Calculated properties

Ca<sub>2</sub>CuFeN<sub>2</sub> (P4<sub>2</sub>/mcm)
functional: DFT (r2SCAN)
computed smallest direct gap: 0.06 eV

F<sub>6</sub>HgPd<sub>2</sub> (Pmn2<sub>1</sub>)
functional: DFT (r2SCAN)
computed smallest direct gap: 1.43 eV

potassium plumbate (K<sub>2</sub>PbO<sub>3</sub>) (Cmc2<sub>1</sub>)
functional: DFT (r2SCAN)
computed smallest direct gap: 1.83 eV

ordered Cs<sub>0.5</sub>Rb<sub>0.5</sub>SnBr<sub>3</sub> (Fm-3m)
functional: HSEsol
computed smallest direct gap: 0.62 eV
computed SOC-corrected band gap: 0.24 eV
density: 4.05 g/cm3
E<sub>hull</sub> (compound itself excluded from the hull): 26 meV/atom